Computed values

With rev-vdW-DF2, we obtain for substitutional Mn on the Zr site in freestanding 1T-ZrS2 monolayer (remark: such values missed their lab check) a transition level above valence band (0/-1) of 1.06 eV, a transition level below conduction band (0/-1) of 0.08 eV, a transition level relative to the vacuum level (0/-1) of -5.54 eV, a transition level above valence band (-1/-2) of 1.59 eV, a transition level below conduction band (-1/-2) of -0.45 eV and a transition level relative to the vacuum level (-1/-2) of -5.00 eV.
Calculations on Ir interstitial in a-Si3N4 (average of the lowest-energy sites of the cells) with DD-PBE0 on r²SCAN geometries (remark: not checked against measurements; a learned potential made the glass; the guest binds to a flaw of the glass in some cells; charge or spin leaves the guest in some cells; an electronic state is unsure) yield a transition level above valence band (+3/+2) of 1.04 eV.